Computed values

Calculations on Cd1 Mg2 Se8 Sn5 (#6) with rev-vdW-DF2 yield a computed band gap of 0.71 eV.
With HSE06, we obtain for Mg1 O4 Sn3 (#25) (under 4.5 GPa) a computed band gap of 0.66 eV.